reaction WHCp2* → WCp2* + H* on W(110)
functional: RPBE//rev-vdW-DF2
remark: this method puts whole depositions too far uphill
energy of reaction with all species adsorbed separately: -0.13 eV

lanthanum-doped tetragonal Hf0.5Zr0.5O2 (space group P42/nmc) with La on 6.25% of its cation sites and compensating vacancies on 1.56% of its O sites, coherent with the (001) plane of the polar phase at -2% biaxial strain, in its own most stable orientation, one SQS supercell (Hf15Zr15La2O63)
functional: r²SCAN+rVV10
remark: this method missed its lab check
⟨ε^S⟩, static relative permittivity: 46.9
clamped static out-of-plane κ for a fourfold axis lying in the film plane: 54.8
smallest principal component of the clamped static dielectric tensor: 21.1
ε2^S (static, ε1^S ≤ ε2^S ≤ ε3^S, principal values): 52.3
highest principal static relative permittivity at constant strain: 67.4

bare TiN(100), reaction Ru(tmm)(CO)3 → Ru(tmm)(CO)2* + CO* (Ru(tmm)(CO)3 = tricarbonyl(trimethylenemethane)ruthenium) at a full inhibitor layer of hexanethiol (bound by HexSH → C6H13S* + ½ H2; 5.6 per nm²), less one molecule per cell,, 1.78 nm² cell
functional: optB88-vdW//r²SCAN+rVV10
remark: not checked against measurements; a higher saddle may lie on the way; from a constrained structure, not a true saddle
apparent activation energy relative to the separated reactants: 1.69 eV
ETS(inhibited) − ETS(uninhibited), each at its best site: 2.26 eV

InGaZnO4 with an amorphous structure, Zn atom (neighbours O at 1.95, 1.99, 1.99 and 2.22 Å; nearest metal Ga at 3.03 Å; 2.03 Å from the defect) at an O vacancy (charge +1; the missing O was bonded to 1 In, 1 Ga and 2 Zn; nearest metals Ga at 1.9 Å, Zn at 2.0 Å, In at 2.5 Å, Zn at 2.6 Å and Zn at 3.3 Å)
functional: LAK on r²SCAN geometries
remark: a learned potential made the glass; it may ionize in a larger cell; this form is never the stable one in HSE06
atomic s spin population ρs in the PAW sphere: 0.014 electrons
spin-up minus spin-down p occupancy of the atom's PAW sphere: 0.015 electrons
on-site d spin population (PAW sphere): 0.009 electrons

an O vacancy with added NH near the interface of amorphous Al2O3 on amorphous In3GaZn2O8, 0.4 Å into the amorphous In3GaZn2O8 from interface 1
functional: HSE
remark: one site in one model; a metastable level; the glass itself may hold the carrier; this method missed its lab check
(+2/+1) charge transition level above the VBM of amorphous In3GaZn2O8: 2.05 eV
(+1/0) charge transition level above the VBM of amorphous In3GaZn2O8: 0.87 eV

gas-phase dissociative ionization e⁻ + InH2(NEtMe) → InH2 + NEtMe⁺ (rearranged) + 2 e⁻
functional: B2GP-PLYP-D3(BJ)//ωB97X-D3(BJ)
remark: not checked against measurements
thermochemical threshold at 0 K: 7.92 eV

ruthenium interstitial in amorphous ZrO2, mean over the most stable site of each cell
functional: PBEsol on r²SCAN geometries
remark: not checked against measurements; a learned potential made the glass
(4+/3+) defect level above the top of the valence band: 1.12 eV
(3+/2+) defect level above the top of the valence band: 1.62 eV
(2+/0) defect level above the top of the valence band: 2.31 eV

cleavage of the Ga–O bond in the Ga(OH)2(H2O)–OIn(OH)2(H2O) cluster (a model of In, Ga, Zn or Sn oxide, e.g. IGZO or ITO) by aqueous HF, 3 extra explicit H2O, [etchant] = 1 M, incoming ligand coordinates to the metal first
functional: ωB97M-V/C-PCM//B3LYP-D4
remark: this method missed its lab check; the change with temperature is unreliable; the metal has fewer neighbors than in many solids, so may react far more easily than its film; the metal may hold too few waters; ωB97M-V's barriers on metals are below measured ones; forms with a further bridge, which can be much lower, were left out
log10 of the reaction rate per bond in 1/s from the Eyring equation at 80 °C with 1 M etchant: 8.3

a Ga dangling bond (backed by two Sb and one O) near the interface of Al2O3 on Ga-terminated GaSb(001), 0.0 Å into the GaSb from interface 1, the upper cation-terminated (001) face of GaSb against Al2O3
functional: HSE
remark: one site in one model; this method failed its lab check on Si and SiC
+1/-1 trap level above the GaSb valence band edge: 0.37 eV

Bi at the Σ9 (221)[1-10] symmetric tilt grain boundary in fcc Al, substituting for Al 0.6 Å from the boundary plane, one solute atom per 0.96 nm²
functional: r²SCAN
remark: this method missed its lab check
E_seg relative to a substitutional site in bulk Al (negative if bound): -0.75 eV

sublimation Cu2(C10H19N2)2(s) → Cu2(C10H19N2)2(g) (C10H19N2 has SMILES CC(C)(C)N=C1CCC(C)(C)[N-]1), crystalline molecular solid, P21/c symmetry, primitive-cell Z = 2
functional: r²SCAN+rVV10//rev-vdW-DF2
remark: the same calculation in rev-vdW-DF2 missed its lab check on differences between like compounds
static sublimation energy without vibrational contributions: 162.3 kJ mol⁻¹
heat of sublimation at 298 K: 159.3 kJ mol⁻¹

parallel bilayer of H-WTe2 on H-MoTe2 in AbA BcB stacking, atomic planes listed from the bottom, A/B/C for anions, layers strained to share one in-plane unit cell
functional: rev-vdW-DF2
remark: not checked against measurements
electrostatic potential step Δφ across the slab (vacuum above minus below): -14.1 mV
interlayer shear phonon frequency with the layers treated as rigid: 14.9 cm⁻¹
ω_LBM (rigid layers): 23.3 cm⁻¹

the gas-phase dissociative electron attachment e⁻ + Sn(tBu)(NMe2)3 → Sn(NMe2)3⁻ + tBu
functional: r²SCAN-D4//ωB97X-D3(BJ)
remark: not checked against measurements
thermochemical threshold at 0 K: -0.40 eV

F⁻-induced scission of the Ge-H bond of GeH(GeH3)2-H (a Ge model cluster) in water, with 4 extra water molecules treated explicitly, 1 mol L⁻¹ etchant, direct pathway involving no adduct
functional: LC-ωPBE-D3(BJ)/SMD//B3LYP-D4
remark: this method missed its lab check; ωB97M-V's barriers for Ge and SiGe are far above those from measured etch rates
activation free energy at 25 °C (largest rise from the reactants or any earlier minimum): 174.9 kJ mol⁻¹
log10 of the reaction rate per bond in 1/s from the Eyring equation at 25 °C with 1 M etchant: -17.9

ZnTe (F-43m, No. 216), (111) coherent twin boundary, rotational twin, 3% compressive strain normal to the plane, including the work against the corresponding constant stress, periodic images 34 Å apart
functional: HSE06 on r²SCAN geometries
remark: not checked against measurements; a shift away from the gap comes only from the repetition
calculated decrease in band gap: -0.015 eV
ΔE_VBM (E_VBM minus that of the perfect crystal): -0.008 eV
ΔEc relative to the perfect crystal (positive = higher in energy): 0.007 eV

aqueous-phase breaking of the Si-H bond of Si(OH)2F-H by the F⁻ ion, extra explicit waters: 3, etchant: 1 M, mechanism: associative
functional: r²SCAN-D4/SMD//B3LYP-D4
remark: this method missed its lab check
activation free energy at 25 °C (largest rise from the reactants or any earlier minimum): 60.1 kJ mol⁻¹
log10 of the reaction rate per bond in 1/s from the Eyring equation at 25 °C with 1 M etchant: 2.3

amorphous In-Ga-Zn oxide (In:Ga:Zn = 2:1:1), O atom (bonded to 2 In and 1 Ga; 3.37 Å from the defect) at an O vacancy holding two H (charge +2; as one H on metal and a hydroxyl; the missing O was bonded to 3 In; nearest metals In at 1.9 Å, In at 2.1 Å, In at 2.3 Å, In at 3.1 Å and Ga at 3.3 Å)
functional: r²SCAN
remark: such values missed their lab check; a learned potential made the glass
¹⁷O quadrupolar coupling constant C_Q: 4.40 MHz
quadrupole asymmetry parameter η: 0.82

InSb, interstitial boron (B_i)
functional: HSE06 + a hydrogenic model with r²SCAN's band mass
remark: an unsure finite-size correction; a lower state may be missing; spin-orbit coupling matters here, and is left out; this method missed its lab check
(+/0) defect level above the top of the valence band: 0.36 eV
(+/0) defect level below the bottom of the conduction band: 0.00 eV

free film of body-centred tetragonal (P42/mnm) AlN, bare, from bulk and surface energies alone
functional: one-shot HSE06 on r²SCAN+rVV10 orbitals and geometries
remark: the same calculation in r2SCAN+rVV10 missed its lab check
thickness below which it is more stable than the wurtzite (P63mc) phase (at that phase's density): 2.7 nm

α-PbO2-type TiO2 with 3 Hf for Ti in 8 formula units, one quasi-random cell, stress-free
functional: r²SCAN+rVV10
remark: this method missed its lab check; these methods wrongly put other TiO2 phases below rutile; the α-PbO2-type cell's phonons weren't tested
energy difference ΔE relative to the rutile structure: -37.1 meV per formula unit

pristine Nb(110), surface Nb atom (bonded to 14 Nb; 2.2 Å below the surface's top heavy atom; one of 16 alike)
functional: r²SCAN ΔSCF on r²SCAN+rVV10 geometries
remark: its lab check passed, but had no case like this
binding energy Eb of the niobium 3d5/2 level with respect to the Fermi energy after calibration to one experimental line: 202.35 eV
Nb 3d5/2 binding energy shift relative to the substrate peak: 0.08 eV
Nb 3d5/2 initial-state shift vs. the substrate line: 0.02 eV
final-state term of ΔEB(Nb 3d5/2) relative to the substrate peak: 0.06 eV

bare Si(100), with buckled dimers (p(2×2)), surface Si atom (bonded to 3 Si, and to C of the adsorbate; 0.5 Å below the adsorbate-free surface's top heavy atom) beside intact adsorbed Mo(CO)6, coverage 0.85 per nm²
functional: r²SCAN+rVV10
remark: at best metastable, as a reacted form is lower
shortest Si–Si bond: 2.33 Å
longest Si–Si bond length: 2.34 Å
d(Si–C_ads): 1.96 Å

the gas-phase protolysis TiCpCl3 + HCOOH → Ti(HCOO)CpCl2 + HCl
functional: ωB97X-D3(BJ)
ΔS_rxn at 298 K and 1 bar: -33.2 J/(mol K)
ΔZPVE from reactants to products: -12.2 kJ mol⁻¹

bare Rh(111), C atom (in C8H10O2Ru; bonded to 2 H, C and Ru; one of 2 alike) of the adsorbed product of the step Ru(dmbd)(CO)3 → Ru(dmbd)(CO)2* + CO* (dmbd = 2,3-dimethylbutadiene), coverage 1.01 per nm²
functional: r²SCAN ΔSCF on r²SCAN+rVV10 geometries
remark: its lab check passed, but had no case like this; the product may have lower forms; a charge-transfer final state, so the main line may lie higher
binding energy Eb of the carbon 1s level with respect to the Fermi energy after calibration to one experimental line: 283.30 eV

tetragonal ZrO2, magnesium substituting for zirconium (Mg_Zr), using elemental reference phases for the atomic chemical potentials
functional: r²SCAN with HSE06 band edges
remark: not checked against measurements
defect formation energy E^f for a mid-gap Fermi level: 4.31 eV
favored charge state for the Fermi level at the gap center: -2 e

beta-Sn twin boundary with twin plane (323)
functional: r²SCAN
remark: r2SCAN puts another bulk phase lower; a lower structure may exist; may depend on the cell's size; the boundary is a wide layer
d_min(Sn-Sn): 2.91 Å

clean Ge(001)-2×1, reaction Si3H8(g) → Si2H5* + SiH3* (dissociative adsorption; the two halves go to facing atoms of two dimer rows) at whichever two nearby dimer atoms give the lowest path (bare Ge and bare Ge), 2.56 nm² cell
functional: transition-state theory on RPBE//r²SCAN+rVV10
remark: r2SCAN+rVV10 missed its lab check on barriers
log₁₀ of the rate of crossing the barrier from the gas, per free site, in s⁻¹, at p = 1 Torr and T = 300 °C: -8.8
log₁₀ of the rate of crossing the barrier from the gas, per free site, in s⁻¹, at p = 1 Torr and T = 400 °C: -7.5
log₁₀ of the rate of crossing the barrier from the gas, per free site, in s⁻¹, at p = 1 Torr and T = 500 °C: -6.5

gas-phase dissociative electron attachment e⁻ + BCl(OtBu) → BCl⁻ + OtBu
functional: ωB97M-V//ωB97X-D3(BJ)
remark: not checked against measurements
thermochemical threshold at 0 K: 4.24 eV

wurtzite Al0.67Sc0.33N with 4.17% Y on the cation sublattice, stress-free, Al30Sc16Y2N48 SQS supercell, one configuration
functional: r²SCAN+rVV10
mean Born effective charge of nitrogen at right angles to the c axis: -2.79 e
average cc component of the Born effective charge tensor of N: -2.95 e

Au2Al (Pnma), r2SCAN structure, axes b < a < c
functional: r²SCAN + Boltzmann transport with a constant mean free path
remark: not checked against measurements
[ρ(B) − ρ(0)]/ρ(0) (orbital, B ⊥ J, mean of three axes, Bλ = 100 T nm): 3.5 %
[ρ(B) − ρ(0)]/ρ(0) (orbital, B ⊥ J, mean of three axes, Bλ = 1000 T nm): 69 %
longitudinal orbital MR (three-axis average, field × mean free path = 100 T nm): 1.8 %
longitudinal orbital MR (three-axis average, field × mean free path = 1000 T nm): 36 %

gas-phase reaction ZnH2 + NH3 → ZnH(NH2) + H2
functional: CCSD(T)//PBE0-D3(BJ)
remark: not checked against measurements; the barrier from the reactants' complex may be much higher
HTS − ΣH(separated reactants) at 298 K, one step: 95.3 kJ mol⁻¹

amorphous Ga2O3, O atom (of a hydroxyl; neighbours Ga at 1.85 Å (which has 4 O), Ga at 2.10 Å (5 O); H at 0.978 Å; 0.98 Å from the defect) at interstitial H (charge -1; as a hydroxyl; nearest metals Ga at 2.4 Å, Ga at 2.6 Å, Ga at 2.7 Å, Ga at 2.8 Å and Ga at 2.9 Å)
functional: HSE06 ΔSCF on r²SCAN geometries
remark: a learned potential made the glass; metals trap two of the electrons, and in HSE06 such forms are almost never as stable as charge +1; includes a lasting rearrangement of the glass; without the cell's charged background, about 0.2 eV higher per unit of positive charge
ΔBE(O 1s) relative to the O mean in the defect-free film: 0.57 eV